ordered Mg0.5Cd0.5Se (R-3m)
functional: PBEsol
polycrystalline shear modulus in the Voigt-Reuss-Hill approximation: 36.51 GPa
Hill-averaged Young's modulus: 92.95 GPa
elastic tensor component C11: 118.0 GPa
elastic tensor component C12: 41.47 GPa
elastic tensor component C13: 45.38 GPa